Simulation summary

Q: What does r²SCAN+rVV10 give for an unsupported 8-cation-layer (101) slab cleaved from ferroelectric o-Hf0.5Zr0.5O2 (Pca21) (polar axis c, Hf and Zr in alternate planes, at -1.5% biaxial strain, with 1 × (OH⁻ added on the positive face and H⁺ added on the negative face) per 36 Å² cell) (remark: not checked against measurements; rough, as the bare film leaves this phase)?
A: The reaction energy ΔE per +/− charge pair deposited on the surfaces of the adsorbate-free slab, with H2O as reactant (negative if downhill) is -3.541 eV.

Q: What does one-shot HSE06 on r²SCAN+rVV10 orbitals and geometries give for an unsupported 8-cation-layer (001) slab cleaved from ferroelectric o-HfO2 (Pca21) (c-axis polarization, per 26 Å² cell: 1 extra F⁻ on the positive side, 1 F in place of O on the negative side) (remark: not checked against measurements; rough, as the bare film leaves this phase)?
A: The total-energy change from the pristine slab per charge pair introduced at the surfaces, with HF as reactant and H2O as product (negative = exothermic) is -0.739 eV.

Task: estimate the r²SCAN on r²SCAN+rVV10 geometries result for an unsupported 8-cation-layer (101) slab cleaved from ferroelectric o-ZrO2 (Pca21) (polar axis c, in-plane lattice relaxed, with areas as cut, with 1 × (OH⁻ added on the positive face and H⁺ added on the negative face) per 37 Å² cell) (remark: not checked against measurements; rough, as the bare film leaves this phase).
Answer: reaction energy ΔE per +/− charge pair deposited on the surfaces of the adsorbate-free slab, with H2O as reactant (negative if downhill) -3.060 eV

Task: estimate the one-shot HSE06 on r²SCAN+rVV10 orbitals and geometries result for an unsupported w-ZnO(0001) film (P6_3mc, 3 cation layers) (2×2 cell, with 1 × (O²⁻ added on the positive face and O²⁻ taken off on the negative face) per 36 Å² cell) (remark: not checked against measurements; rough, as the bare film leaves this phase).
Answer: energy change relative to the bare film per pair of surface charges added (negative = favorable) 2.558 eV